Calculated properties

According to HSEsol, Mg4TeSe3 [I-42m] has a calculated least direct gap of 3.21 eV, a density of 3.48 g/cm³ and an energy above competing phases of 34 meV/atom.